Computed values

rhombohedral Al-Cu compound AlCu(11-20) surface (space group No. 166), 6.9 Å film
functional: LDA
remark: doubtful
mean density of states in a window of roughly ±0.2 eV centred on EF: 0.336 states/eV per atom

Au, thin (111)-oriented layer, about 9 Å thick
functional: PBEsol
remark: doubtful
mean density of states in a window of roughly ±0.2 eV centred on EF: 0.397 states/eV per atom

Cr, (111) film, about 11 Å thick
functional: LDA
mean density of states in a window of roughly ±0.2 eV centred on EF: 1.012 states/eV per atom

orthorhombic Ti-W compound TiW (space group No. 65)
functional: rev-vdW-DF2
mean density of states in a window of roughly ±0.2 eV centred on EF: 1.395 states/eV per atom
mean Fermi velocity ⟨vF⟩: 4.107 10⁵ m/s

CsCl-type AlRu
functional: r2SCAN
mean density of states in a window of roughly ±0.2 eV centred on EF: 0.758 states/eV per atom
mean Fermi velocity ⟨vF⟩: 5.798 10⁵ m/s

V2N (space group I41/amd)
functional: vdW-DF2
mean density of states in a window of roughly ±0.2 eV centred on EF: 0.637 states/eV per atom

LiAg3 (space group I4/mmm)
functional: PBEsol
mean density of states in a window of roughly ±0.2 eV centred on EF: 0.289 states/eV per atom
mean Fermi velocity ⟨vF⟩: 10.79 10⁵ m/s

monoclinic Hf5TiC6 (hafnium titanium carbide) (space group No. 12), (100) slab, 14.5 Å film
functional: PBE
mean density of states in a window of roughly ±0.2 eV centred on EF: 0.249 states/eV per atom

tetragonal Mn-Co compound MnCo3(110) surface (space group No. 123), 3.9 Å film
functional: WC
mean density of states in a window of roughly ±0.2 eV centred on EF: 0.878 states/eV per atom
spin polarization P close to the Fermi level: -36.60 %
maximum atom-resolved spin moment: 3.342 μB

orthorhombic CuSe (copper selenide) (space group No. 59)
functional: r2SCAN+rVV10
mean density of states in a window of roughly ±0.2 eV centred on EF: 0.456 states/eV per atom
mean Fermi velocity ⟨vF⟩: 5.266 10⁵ m/s

ZrTa2C3 (space group Immm), (001) surface, 14.5 Å film
functional: PBE
mean density of states in a window of roughly ±0.2 eV centred on EF: 0.308 states/eV per atom

orthorhombic Ta2WMoSi8 (tantalum tungsten molybdenum silicide) (space group No. 35), (010) slab, 8.0 Å film
functional: PBE
mean density of states in a window of roughly ±0.2 eV centred on EF: 0.494 states/eV per atom

rhombohedral NbHfCN (space group No. 160)
functional: r2SCAN
mean density of states in a window of roughly ±0.2 eV centred on EF: 0.328 states/eV per atom
mean Fermi velocity ⟨vF⟩: 6.679 10⁵ m/s

monoclinic Re-Ni-Ga-Al compound Re2Ni4GaAl(100) surface (space group No. 12), 10.6 Å film
functional: r2SCAN
mean density of states in a window of roughly ±0.2 eV centred on EF: 1.075 states/eV per atom

Tc (space group Fm-3m), (001) surface, 11.6 Å film
functional: LDA
mean density of states in a window of roughly ±0.2 eV centred on EF: 1.223 states/eV per atom

trigonal Pt-Ni compound Pt2Ni(0001) surface (space group No. 164), 19.4 Å film
functional: PBEsol
mean density of states in a window of roughly ±0.2 eV centred on EF: 1.496 states/eV per atom
spin polarization P close to the Fermi level: -54.54 %
maximum atom-resolved spin moment: 0.964 μB

monoclinic Co-Cu compound CoCu(100) surface (space group No. 12), 8.2 Å film
functional: PBE
mean density of states in a window of roughly ±0.2 eV centred on EF: 0.954 states/eV per atom
spin polarization P close to the Fermi level: -59.80 %
maximum atom-resolved spin moment: 1.709 μB

triclinic Li-Al compound Li9Al4(100) surface (space group No. 2), 8.7 Å film
functional: LDA
mean density of states in a window of roughly ±0.2 eV centred on EF: 0.437 states/eV per atom

VC (vanadium carbide), thin (001)-oriented layer, about 8 Å thick, with W for the outermost V
functional: PBE
mean density of states in a window of roughly ±0.2 eV centred on EF: 0.559 states/eV per atom

orthorhombic Nb-Pt compound NbPt2(001) surface (space group No. 71), 8.5 Å film
functional: RPBE
mean density of states in a window of roughly ±0.2 eV centred on EF: 1.110 states/eV per atom

Sn, thin (001)-oriented layer, about 9 Å thick, with Bi for the outermost Sn
functional: LDA
mean density of states in a window of roughly ±0.2 eV centred on EF: 0.538 states/eV per atom

monoclinic WSTe (space group No. 6), 2D sheet, 1 layer
functional: PBE+D3(BJ)
remark: doubtful
mean density of states in a window of roughly ±0.2 eV centred on EF: 0.196 states/eV per atom

BaGa4Sn (space group P3m1), (11-20) surface, 7.1 Å film
functional: r2SCAN
mean density of states in a window of roughly ±0.2 eV centred on EF: 0.218 states/eV per atom

rhombohedral NbSSe (space group No. 160)
functional: PBE
mean density of states in a window of roughly ±0.2 eV centred on EF: 0.885 states/eV per atom
mean Fermi velocity ⟨vF⟩: 2.336 10⁵ m/s